Tb3Au5Zn6 (space group Immm), (013) surface
functional: DFT-r2SCAN
surface energy: 1.17 J/m2

Cd₃Ga₂Si₂As₂P₂S₄ (space group #7)
functional: DFT-r2SCAN
bulk modulus: 49 GPa

Ho₃S₄ (space group #220)
functional: DFT-r2SCAN
formation energy: -2.27 eV/atom

ZnC₃H₉P₂O₆N·H₂O (space group #2)
functional: the Bethe-Salpeter equation for an X-ray absorption spectrum (on r2SCAN's bands)
remark: at one of P's 2 sites
cross-section at the first peak of the P K edge by the Bethe-Salpeter equation: 0.66 Mb